When the (001) face of Ru₂BaSiAs in I4mm, tetragonal is calculated with r2SCAN, the surface energy per unit area is 0.80 J m⁻².
When the (100) face of Cr3Si-type RhNb₃ is calculated with PBE, the surface energy per unit area is 2.47 J m⁻².
When the (001) face of PtAc₂Ge in Amm2, orthorhombic is calculated with r2SCAN, the surface energy per unit area is 0.62 J m⁻².
We ran r²SCAN+rVV10 on the (110) face of CuNa₂KO₂ in I4mm, tetragonal and found that its surface energy per unit area is 0.62 J m⁻².